* Pb<sub>2</sub>CsF<sub>5</sub> (I4/mmm), S<sub>F</sub> defect (4-fold site), 1 out of 20: DFT-HSE06 calculated largest energy gap near the Fermi level 2.694 eV, calculated electronic gap between occupied and empty levels 0.000 eV
* HgMgSe<sub>2</sub> (Pmn2<sub>1</sub>): DFT-r2SCAN bulk modulus B<sub>0</sub> 49 GPa
* Ga<sub>6</sub>NPAs<sub>4</sub> (Cm), v<sub>As</sub>[0] defect (site 2 of 4), 36-atom supercell, referenced to the pure elements: DFT (LDA) (remark: doubtful: it includes the strain energy of another functional's geometry) formation energy E<sub>f</sub> 2.49 eV
* quadruple perovskite Cu<sub>3</sub>Fe<sub>4</sub>LuO<sub>12</sub>, Pt<sub>Cu</sub> defect, 1 out of 6: DFT-r2SCAN (remark: doubtful) lattice constant a 7.305 angstrom, avg. dopant–NN distance (4 neighbors) 1.978 angstrom, relative variation of the volume per atom 1.638 %
* Zn<sub>2</sub>BaSb<sub>2</sub> (P-3m1), (10-11) slab, 10.5 Å slab: r2SCAN+SOC IP 3.64 eV
* Sn<sub>5</sub>In<sub>4</sub> (I4/mmm), Ga<sub>Sn</sub> defect (next to 8 In and 4 Sn), 1 out of 15: optB88-vdW (remark: doubtful) mean density of states in a window of roughly ±0.4 eV centred on E<sub>F</sub> 0.465 states/eV per atom
* Sn<sub>4</sub>Cu<sub>3</sub>MgCa<sub>2</sub> (C222): optPBE-vdW mean density of states in a window of roughly ±0.4 eV centred on E<sub>F</sub> 0.372 states/eV per atom
* Mo<sub>3</sub>V<sub>4</sub> (R-3m), Va<sub>V</sub>[0] defect (site 1 of 2), 28 atoms per supercell: DFT-r2SCAN mean density of states in a window of roughly ±0.4 eV centred on E<sub>F</sub> 0.928 states/eV per atom
* MgCs<sub>2</sub>I<sub>4</sub> (I4/mmm), (100) slab, 14.5 Å slab: DFT-HSE06 calculated band gap E<sub>g</sub> 3.29 eV
* Ti<sub>8</sub>C<sub>3</sub>N<sub>4</sub> (C2/m), Si<sub>C</sub> defect (site 2 of 2), 1 out of 6: DFT-r2SCAN mean density of states in a window of roughly ±0.4 eV centred on E<sub>F</sub> 0.359 states/eV per atom
* ZrSe2 (P63mc), sheet, 2 layers: LDA (VWN) electron band mass 0.36 m_e
* Ga<sub>7</sub>P<sub>2</sub>As<sub>3</sub>Sb<sub>2</sub> (P1), v<sub>As</sub>[0] defect (site 3 of 3), 28-atom supercell, referenced to the pure elements: DFT-r2SCAN formation energy E<sub>f</sub> 3.36 eV
* Mg<sub>2</sub>GeSi<sub>2</sub>O<sub>8</sub> (C2/m): MS1 electron band mass 0.43 m_e
* WCrN<sub>2</sub> (Cm), Mo<sub>W</sub> defect, 1 out of 8: DFT-r2SCAN mean density of states in a window of roughly ±0.4 eV centred on E<sub>F</sub> 0.361 states/eV per atom, net μ<sub>spin</sub> per cell 0.043 μ_B, largest atomic spin magnetic moment 2.907 μ_B
* GaPt<sub>4</sub>Sc<sub>5</sub> (P4/mmm), Pt<sub>Sc</sub>[0] defect (next to 8 Pt and 6 Sc), 40 atoms per supercell: DFT-r2SCAN (remark: doubtful: the result may have an error that comes from the set-up or the analysis) average outward breathing displacement of the defect's nearest neighbours -0.016 angstrom
* AuAg<sub>3</sub>GeSb<sub>3</sub> (P4/mmm): PET-OMat-S (machine-learned potential) V/N 23.2 Å³ per atom
* Cu<sub>6</sub>Au<sub>5</sub>Mn (Immm), (001) slab, 11.8 Å slab: DFT-HSE06 mean density of states in a window of roughly ±0.2 eV centred on E<sub>F</sub> 0.270 states/eV per atom, degree of spin polarisation around E<sub>F</sub> -0.55 %, largest atomic spin magnetic moment 4.405 μ_B
* RbCsH<sub>2</sub> (P4/mmm), K<sub>Cs</sub> defect, 1 out of 8: DFT-PBEsol energy of substitution 0.15 eV
* YPtAu2 (I4/mmm), (100) surface, 6.1 Å film: DFT-r2SCAN calculated band gap E<sub>g</sub> 0.00 eV
* In<sub>3</sub>Co<sub>2</sub>Zr<sub>3</sub> (P31m), N<sub>i</sub>[0] defect, 24 atoms per supercell: DFT-HSE06 mean density of states in a window of roughly ±0.4 eV centred on E<sub>F</sub> 0.314 states/eV per atom
* Ru<sub>4</sub>TbP<sub>12</sub> (Im-3), v<sub>P</sub>[0] defect, 34 atoms per supercell: DFT-PBEsol average outward breathing displacement of the defect's nearest neighbours 0.062 angstrom, maximum atomic displacement in the host lattice 0.275 angstrom
* HfTeSe<sub>4</sub> (P2/m), atomically thin sheet, 2 monolayers: vdW-DF2 IP 5.93 eV
* In2Ga6Se7S (Cm): PET-OMat-S+D3(BJ) (machine-learned potential) (remark: without LO-TO splitting) highest-frequency Γ mode without LO–TO splitting 305 1/cm
* ZnAgNi<sub>2</sub>F<sub>8</sub> (Cmmm), Ag<sub>Ni</sub>[0] defect, 24 atoms per supercell: TM (remark: not the ground state) net μ<sub>spin</sub> per cell 4.029 μ_B, largest atomic spin magnetic moment 1.659 μ_B
* GaMoTa<sub>2</sub> (P4/mmm), (110) slab, 9.4 Å slab: r2SCAN+SOC γ<sub>surf</sub> 2.16 J/m^2
* Ir<sub>8</sub>V, film, in (110) orientation,, ~11 Å thick ({100} of the parent cubic lattice), outermost Ir replaced by Cu: DFT-PBEsol WF 4.36 eV
* Fe<sub>2</sub>Y<sub>3</sub>Ge<sub>7</sub> (P2/m), v<sub>Ge</sub>[0] defect (site 2 of 4), 24 atoms per supercell: DFT-PBEsol mean density of states in a window of roughly ±0.4 eV centred on E<sub>F</sub> 0.683 states/eV per atom, degree of spin polarisation around E<sub>F</sub> -7.37 %, net μ<sub>spin</sub> per cell 1.405 μ_B, largest atomic spin magnetic moment 1.331 μ_B
* CuPt<sub>3</sub>Co<sub>3</sub> (R3m): DFT-r2SCAN lattice constant a 2.665 angstrom, unit-cell parameter c 45.44 angstrom
* Zr<sub>5</sub>P<sub>2</sub>S<sub>4</sub> (R-3m), v<sub>Zr</sub>[0] defect (site 2 of 3), 33 atoms per supercell: r2SCAN+D3(BJ) mean density of states in a window of roughly ±0.4 eV centred on E<sub>F</sub> 0.380 states/eV per atom
* TaAu4 (C2/m), Cr substituting for Ta, 1 in 6: DFT-PBEsol energy of substitution -0.17 eV
* Ga<sub>2</sub>Ni<sub>8</sub>Sb (C2/m), (001) slab, 5.5 Å slab: DFT-HSE06 WF 4.52 eV
* Ga<sub>4</sub>Ge<sub>4</sub>Te<sub>3</sub>S (Pm): TASK electron band mass 0.17 m_e